First-principles data

Crystal & Theory & Remark & Thermochemical reaction threshold ΔE(0 K) [eV] \\
\hline
gas-phase dissociative electron attachment e⁻ + PCl2(NHMe) → PCl(NHMe)⁻ + Cl & r²SCAN-D4//ωB97X-D3(BJ) & not checked against measurements & 2.38 \\
gas-phase dissociative electron attachment e⁻ + AlCl(SMe) → Al(SMe) + Cl⁻ & ωB97M-V//ωB97X-D3(BJ) & not checked against measurements & -0.38 \\